Calculated properties

Task: estimate the r²SCAN result for a Ge-for-Sb substitution (site 3 of 3) in ordered AlAs0.625Sb0.375 (#1) (1 in every 6 substituted).
Answer: unit cell dimension a 4.061 Å, unit-cell edge length b 9.322 Å, unit cell dimension c 10.96 Å, average distance from the impurity site to the 4 nearest atoms 2.465 Å and relative change in volume per atom -1.498 %